First-principles data

| Formula | Case | Method | Remark | log10(k_f/s⁻¹) at 200 °C | log10(k_f/s⁻¹) at 300 °C | log10(k_f/s⁻¹) at 400 °C |
|---|---|---|---|---|---|---|
| reaction AlH3(N(CH3)3)* → AlH2(N(CH3)3)* + H* on Ir(111) precovered with 1.9 hfac per nm² | 1.61 nm² cell, hfac: hexafluoroacetylacetonate | harmonic transition-state theory on optB88-vdW//rev-vdW-DF2 | the same calculation in rev-vdW-DF2 missed its lab check on clean surfaces' barriers; it may split as it lands; may be too fast, as any rise to the separated fragments isn't counted | 11.8 | 12.0 | 12.2 |